Computed values

PBE0-D3(BJ)/SMD//B3LYP-D4 with no outer waters predicts that the aqueous conversion of [Mg(C4H4O6)(H2O)5] (octahedral, singlet, ligand bound by 1 carboxyl O, protonated at alcohol O ×2) to [Mg(C4H4O6)(H2O)4] (octahedral, singlet, ligand bound by 1 alcohol OH and 1 carboxyl O, protonated at alcohol O and coordinated alcohol O) (balanced by liquid water; ligand, in any protonation state: L-tartrate) (remark: not checked against measurements) has a ΔG⦵ at 25 °C of 2.0 kJ mol⁻¹.

ωB97M-V/SMD//B3LYP-D4 with no outer waters gives the aqueous conversion of [In(C5H10NO2S)(H2O)4]²⁺ (pentagonal bipyramidal, singlet, ligand bound by 1 amine N, 1 carboxyl O and 1 thioether S) to [In(C5H11NO2S)(OH)(H2O)4]²⁺ (octahedral, singlet, ligand bound by 1 carboxyl O, protonated at amine N) (balanced by liquid water; ligand, in any protonation state: L-methioninate) (remark: not checked against measurements) a ΔG⦵ at 25 °C of 8.3 kJ mol⁻¹.

LC-ωPBE-D3(BJ)/SMD//B3LYP-D4 with no outer waters gives the aqueous conversion of [Ni(C5H10NO2S)(H2O)3]⁺ (octahedral, triplet, ligand bound by 1 amine N, 1 carboxyl O and 1 thioether S) to [Ni(C5H10NO2S)(H2O)2]⁺ (square pyramidal, triplet, ligand bound by 1 amine N, 1 carboxyl O and 1 thioether S) (balanced by liquid water; ligand, in any protonation state: L-methioninate) (remark: not checked against measurements) a ΔG⦵ at 25 °C of 14.8 kJ mol⁻¹.

r2SCAN-D4/SMD//B3LYP-D4 with no outer waters gives the aqueous conversion of [Ag(C3H4N2)(H2O)3]⁺ (roughly tetrahedral, singlet, ligand bound by 1 ring N, protonated at ring N) to [Ag(C3H4N2)(H2O)2]⁺ (T-shaped, singlet, ligand bound by 1 ring N, protonated at ring N) (balanced by liquid water; ligand, in any protonation state: pyrazole) (remark: not checked against measurements) a ΔG⦵ at 25 °C of -6.9 kJ mol⁻¹.

r2SCAN-D4/SMD//B3LYP-D4 with no outer waters predicts that the aqueous conversion of [Zr(C2O4)(H2O)6]²⁺ (dodecahedral, singlet, ligand bound by 2 carboxyl O) to [Zr(C2HO4)(OH)(H2O)4]²⁺ (pentagonal bipyramidal, singlet, ligand bound by 2 carboxyl O, protonated at carboxyl O) (balanced by liquid water; ligand, in any protonation state: oxalate) (remark: not checked against measurements) has a ΔG⦵ at 25 °C of 26.2 kJ mol⁻¹.

LC-ωPBE-D3(BJ)/SMD//B3LYP-D4 with no outer waters gives the aqueous conversion of [Si(H2SiO4)(H3SiO4)(OH)2]⁻ (tetrahedral, singlet, ligand bound by 2 O, protonated at O ×5) to [SiO(H3SiO4)2(OH)]⁻ (tetrahedral, singlet, ligand bound by 2 O, protonated at O ×6) (balanced by liquid water; ligand, in any protonation state: silicate) (remark: not checked against measurements) a ΔG⦵ at 25 °C of 13.7 kJ mol⁻¹.

PBE0-D3(BJ)/SMD//B3LYP-D4 with no outer waters predicts that the aqueous conversion of [Sb(HPO4)(OH)2(H2O)]⁻ (seesaw, singlet, ligand bound by 1 phosphoryl O, protonated at phosphoryl O) to [Sb(HPO4)(OH)2]⁻ (trigonal pyramidal, singlet, ligand bound by 1 phosphoryl O, protonated at phosphoryl O) (balanced by liquid water; ligand, in any protonation state: phosphate) (remark: not checked against measurements) has a ΔG⦵ at 25 °C of -5.1 kJ mol⁻¹.

r2SCAN-D4/SMD//B3LYP-D4 with no outer waters gives the aqueous conversion of [In(C2H7O7P2)(H2O)4]²⁺ (octahedral, singlet, ligand bound by 2 phosphoryl O, protonated at alcohol O and phosphoryl O ×3) to [In(C2H7O7P2)(H2O)5]²⁺ (octahedral, singlet, ligand bound by 1 phosphoryl O, protonated at alcohol O and phosphoryl O ×3) (balanced by liquid water; ligand, in any protonation state: 1-hydroxyethane-1,1-diphosphonate) (remark: not checked against measurements) a ΔG⦵ at 25 °C of 3.1 kJ mol⁻¹.

PBE0-D3(BJ)/SMD//B3LYP-D4 with no outer waters predicts that the aqueous conversion of [Pb(C2H3O2)(H2O)3]⁺ (roughly square pyramidal, singlet, ligand bound by 2 carboxyl O) to [Pb(C2H3O2)(H2O)2]⁺ (pyramidal, with the ion at the apex, singlet, ligand bound by 2 carboxyl O) (balanced by liquid water; ligand, in any protonation state: acetate) (remark: not checked against measurements) has a ΔG⦵ at 25 °C of 0.7 kJ mol⁻¹.

LC-ωPBE-D3(BJ)/SMD//B3LYP-D4 with no outer waters predicts that the aqueous conversion of [Ce(C2O4)(H2O)6]²⁺ (square antiprismatic, singlet, ligand bound by 2 carboxyl O) to [Ce(C2HO4)(OH)(H2O)6]²⁺ (dodecahedral, singlet, ligand bound by 1 carboxyl O, protonated at carboxyl O) (balanced by liquid water; ligand, in any protonation state: oxalate) (remark: not checked against measurements) has a ΔG⦵ at 25 °C of 14.1 kJ mol⁻¹.

ωB97M-V/SMD//B3LYP-D4 with 12 explicit outer waters and a learned potential's vibrations gives the aqueous conversion of [CeF4(H2O)4]⁻ (dodecahedral, doublet) to [CeF4(H2O)2]⁻ (octahedral, doublet) (balanced by liquid water) (remark: not checked against measurements; unsure by about 10 kJ/mol) a ΔG⦵ at 25 °C of 4.0 kJ mol⁻¹.

ωB97M-V/SMD//B3LYP-D4 with no outer waters gives the aqueous conversion of [NbO(C4H4O6)(OH)2]⁻ (distorted octahedral, singlet, ligand bound by 1 alcohol OH and 2 carboxyl O, protonated at alcohol O and coordinated alcohol O) to [NbO(C4H3O6)(OH)(H2O)]⁻ (octahedral, singlet, ligand bound by 1 alcohol O and 2 carboxyl O, protonated at alcohol O) (balanced by liquid water; ligand, in any protonation state: L-tartrate) (remark: not checked against measurements) a ΔG⦵ at 25 °C of 8.8 kJ mol⁻¹.